Formula, Case, Functional, Remark, Standard Gibbs energy change at 25 °C [kJ/mol]
"aqueous conversion of [In(C3H4N2)(H2O)5]³⁺ (octahedral, singlet, ligand bound by 1 ring N, protonated at ring N) to [In(C3H4N2)(H2O)6]³⁺ (capped trigonal prismatic, singlet, ligand bound by 1 ring N, protonated at ring N)", "balanced by liquid water; ligand, in any protonation state: imidazole", ωB97M-V/SMD//B3LYP-D4 with 12 explicit outer waters and a learned potential's vibrations, not checked against measurements; unsure by about 10 kJ/mol, 25.0